DFT results

HISS run on cubic NbFeIrAl (110) (F-43m), 4.3 Å thick film finished: computed VBM–CBM gap = 0.00 eV
hybrid DFT (HSE06) run on NbSeI (F-43m) (remark: doubtful: the cell's symmetry or starting geometry may have kept it from a lower structure) finished: computed VBM–CBM gap = 0.00 eV
GW (G0W0@r2SCAN) run on cubic Ca2RuH6 (111) (Fm-3m), 4.1 Å thick film (remark: doubtful) finished: computed VBM–CBM gap = 4.36 eV
hybrid DFT (HSE06) run on monoclinic Cs2ZrCl4Br2 (001) (C2/m), 12.2 Å thick film finished: computed VBM–CBM gap = 4.55 eV
WC run on tetragonal BaLaZrTiN5 (I4/mmm) finished: computed VBM–CBM gap = 0.00 eV
HSE12s run on trigonal SrAu2AgAl2 (P-3m1) finished: computed VBM–CBM gap = 0.00 eV
DFT (r2SCAN) run on orthorhombic Ni3AgCu4 (Pmm2) finished: computed VBM–CBM gap = 0.00 eV
N12 run on hexagonal Y3RhGa3Sn2 (10-10) (P-62m), 6.2 Å thick film finished: computed VBM–CBM gap = 0.00 eV
LDA (VWN) run on CoCu4, (0001) film, about 10 Å thick ({111} on the underlying cubic axes) finished: computed VBM–CBM gap = 0.00 eV
PBEsol+DMFT run on CuFeSb, (11-20) film, about 8 Å thick, with Ag for the outermost Cu finished: computed VBM–CBM gap = 0.00 eV
HISS run on hexagonal Y3CuAl3Si2 (10-10) (P-62m), 5.9 Å thick film finished: computed VBM–CBM gap = 0.00 eV
optB88-vdW run on Pd6AlIn (Fm-3m) finished: computed VBM–CBM gap = 0.00 eV
HSE12 run on trigonal Zr2O (11-20) (P-3m1), 6.5 Å thick film finished: computed VBM–CBM gap = 0.00 eV
hybrid DFT (HSE06) run on orthorhombic HfZr5GaSb2 (Amm2) finished: computed VBM–CBM gap = 0.00 eV
hybrid DFT (HSE06) run on cubic MgYPt2 (110) (Fm-3m), 4.7 Å thick film finished: computed VBM–CBM gap = 0.00 eV
hybrid DFT (HSE06) run on cubic Cu6BiPS8 (F-43m) finished: computed VBM–CBM gap = 0.00 eV